First-principles data

Compound	Space group	Case	Theory	Remark	Result
NH3 adsorbed on Ir(111) precovered with hexafluoroacetylacetonate at 1.9 per nm²	-	1.61 nm² cell, hfac: hexafluoroacetylacetonate	r2SCAN+rVV10//rev-vdW-DF2	the same calculation in rev-vdW-DF2 missed its lab check on clean surfaces; the clean surface's cell may differ in width	coverage-induced change in adsorption energy from the clean surface (positive if weaker) -0.24 eV
IrO2	P42/mnm	Cl migration by the interstitial mechanism, at rest Cl takes a site of O and pushes that atom out, in the fastest direction, along [001], under 1 bar of Cl2, as if the solution stayed dilute and no compound formed	RPBE + harmonic transition-state theory on rescaled r2SCAN geometries and vibrations	not checked against measurements; one saddle of the network is mostly a move of host atoms, with an assumed prefactor; an unconverged hop may be higher; a lower path may have been missed; reaching this path from the most stable site may cost more	log10 permeability in atoms/(m·s) at 100 °C -76.7; log10 permeability in atoms/(m·s) at 400 °C -34.8; log10 permeability in atoms/(m·s) at 800 °C -15.3